Within HSE06, CuScSeTe (R3m, No. 160) is found to have a computed minimum direct band gap of 1.694 eV.
C4H7N3Te2 (P2_1/c, No. 14) was studied in LDA (remark: doubtful: it includes the strain energy of another functional's geometry), where its E_f equals -0.03 eV per atom.
Within AM05, CdI6K2Sn (R3, No. 146) is found to have an E_f of -1.06 eV per atom.
CrIr9V2 (P4/mmm, No. 123) was studied in HSE06, where its V/N equals 13.7 Å3/atom.
Within optPBE-vdW, CaMnO2 (P4/mmm, No. 123) (moments alternating up-down-up-down) is found to have a net magnetization of 0.00 μB per atom.
Within rev-vdW-DF2, FePtSe (P-3m1) is found to have a density of states within about 0.2 eV of the Fermi energy of 0.974 states/eV per atom, a DOS spin polarization near EF of 2.81 % and a maximum local spin moment of 1.717 Bohr magnetons.
AlAsIn4P4 (I-4m2, No. 119) was studied in PBEsol, where its average electron effective mass equals 0.07 mₑ.
Within r²SCAN, MnFe3PdPt5 (Pmm2) (remark: not the ground state) is found to have a V/N of 14.4 Å3/atom.
C4H8CuN2O4 (P2_1/c, No. 14) (at a pressure of 4 GPa) was studied in MN15, where its maximum local spin moment equals 0.686 Bohr magnetons.
CrMnAs2 (Pmn21) (+1% biaxial strain in the (100) plane) was studied in HSEsol (remark: doubtful: it relaxed to a cell whose proportions differ from the given one's by over 8%), where its computed band gap equals 0.00 eV.
Ga2Pd2U (I4/mmm, No. 139) was studied in r²SCAN, where its net magnetization equals 0.00 μB per atom.
Within PBEsol, SiO2 (silicon dioxide) (P2_12_12_1, No. 19) is found to have an average electron effective mass of 0.54 mₑ. In the lab, SiO2 (amorphous) shows an electron mass of 0.5 m_e (film, tunnelling effective mass, thermally grown thin oxide, Fowler-Nordheim tunnelling).
NbV5 (Cmmm) was studied in PBEsol, where its density of states within about 0.2 eV of the Fermi energy equals 1.656 states/eV per atom, its isotropic shear modulus μ (Hill approximation) equals 34.60 GPa, its modulus of elasticity (Hill average) equals 97.86 GPa, its VRH Poisson's ratio equals 0.414, its polycrystalline P-wave velocity equals 5.813 km s⁻¹ and its vt (polycrystal) equals 2.224 km s⁻¹.
Within N12, Ga6N4PAs (P3m1) is found to have an E_f of -0.18 eV per atom.
Cu2GeSTe2 (Imm2) was studied in AM05, where its density of states within about 0.2 eV of the Fermi energy equals 0.270 states/eV per atom.
SSeTa (R-3m, No. 166) was studied in r2SCAN+D3(BJ), where its V/N equals 21.1 Å3/atom.
Within MACE-MPA-0 (machine-learned potential), AsGa3In2P4 (Cm, No. 8) is found to have a softest optical mode frequency at q = 0 (negative if unstable) of 61.66 1/cm.
Ir10NbV (C2/m, No. 12) was studied in SCAN+rVV10, where its computed band gap equals 0.00 eV.
Within HSE06+D3, C6H7NTe3 (P2_1/m, No. 11) is found to have a V/N of 15.5 Å3/atom.
Ni3Pb4PdPt4 (I4mm, No. 107) (biaxial ε∥ = -3%, (100) plane) was studied in r²SCAN, where its V/N equals 17.5 Å3/atom.
Within r²SCAN, Ge2Ni4Si2Ti3 (Immm, No. 71) is found to have a cell parameter a of 3.730 Å, a lattice constant b of 6.334 Å, a lattice parameter c of 12.29 Å, a density of 6.631 g cm⁻³, a mean NN distance of 2.395 Å and a minimum distance from Si to its nearest neighbors of 2.288 Å.
Within BEEF-vdW, AuSbSn (P2_13, No. 198) is found to have a V/N of 26.7 Å3/atom.
Within vdW-DF3-opt2, NbSTe3Zr (P3m1, No. 156) is found to have an E_f of -0.78 eV per atom.
Within r²SCAN, CrAu5 (C2/m) (+2% uniaxial strain along [001], other dimensions held) is found to have a net magnetization of 0.00 μB per atom.